r2SCAN+rVV10 gives the InP(110) surface carrying 16.3 adsorbed hydrogen atoms per nm², with no adsorbates beforehand (1.47 nm² cell) (remark: a rebuilt layer, which a real surface needn't reach; from a provisional projection) a mean ICOHP of the intact back bonds to In before the modification (surface P bonded to 1 H of the added atoms) of -4.38 eV and a mean ICOHP of the intact back bonds to In after the modification (surface P bonded to 1 H of the added atoms) of -4.37 eV. r2SCAN+rVV10 gives initially bare bixbyite In2O3(111), after adsorbing 2.3 H per nm² (1.78 nm² cell) (remark: electrons probably enter the slab's conduction band, so it's sensitive to the cell and method; from a provisional projection) a mean ICOHP of the intact back bonds to In before the modification (surface O bonded to 1 H of the added atoms) of -4.16 eV and a mean ICOHP of the intact back bonds to In after the modification (surface O bonded to 1 H of the added atoms) of -2.56 eV.